DFT results

PET-OMat-S (machine-learned potential) gives MnCo (Pm-3m) (-3% biaxial strain in the (111) plane) a strain energy of 26.02 meV/atom and a mean in-plane normal stress in the tension-positive convention of -12.96 GPa.
LDA gives W4S3Se4Te (Cm) (+1.6% uniaxial strain along [010]) a calculated band-gap energy of 0.77 eV.
SevenNet-0 (machine-learned potential) predicts that Zr2PbBaO6 (Pmm2) (ε_biax = +3% in the (001) plane, all other strains zero) has a strain energy of 25.39 meV/atom and a mean in-plane normal stress in the tension-positive convention of 8.179 GPa.
PBEsol gives Ni3MnF8 (P2/m) (ε_biax = -2.4% in the (001) plane, all other strains zero) a mean NN distance of 1.969 Å, a shortest center-to-vertex distance in the F coordination polyhedron of 1.954 Å and a longest F bond length in the first coordination shell of 2.046 Å.
HSE06@PBE predicts that Ga2O3 (Pbcn) has a calculated band-gap energy of 4.14 eV. As measured, Ga2O3 (C2/m) has a band gap of 4.9 eV (direct).
PBE predicts that a two-dimensional (2D) nanosheet of Bi2S3 (uniaxial strain of +6% parallel to the shortest primitive vector, no Poisson relaxation) has an ionization potential (IP) of 6.47 eV.
r²SCAN gives PbHfN2 (P4/nmm) an average volume per atom of 16.1 Å3/atom.
HSE06 predicts that wurtzite AlSb (P63mc) has a calculated direct band gap of 1.568 eV. Measurements on AlSb (zincblende, F-43m) find a smallest direct gap of 2.3 eV (295 K, critical point E0, electroreflectance).
r²SCAN gives Sn3In (Fm-3m) (remark: doubtful) a mean Fermi velocity ⟨vF⟩ of 11.00 10⁵ m/s.
MACE-MPA-0 (machine-learned potential) predicts that CuPdTi2 (Pmm2) has an E_form of -0.30 eV per atom.
PBEsol gives zinc-blende SiSn an E_form of 0.14 eV per atom.
r²SCAN predicts that fct PtCo (spin-unpolarized) (remark: doubtful: it includes the strain energy of another functional's geometry) has a total energy with respect to the ferromagnetically initialised solution of 725.7 meV per Co atom.